Computed values

r2SCAN on HSE06 geometries gives F on O's site next to Hf on Zr's site in monoclinic ZrO2 in P21/c (charge 0, spin 1/2, on the O site with 3 Zr at a mean 2.09 Å, about C1 symmetry, nucleus: Zr with 7 O at 2.09 to 2.28 Å, 3.37 Å from the atom with the most spin) (remark: hardly checked against measurements for such a metal; much of the isotropic part may be the PAW potential's error; the isotropic part is numerically unsure by about 3 MHz; the orbital term is left out, and may be large; the isotropic part lacks core polarization; in a test radical the isotropic part was over 25% off the all-electron value) an isotropic hyperfine parameter a for zirconium-91 of 21.0 MHz.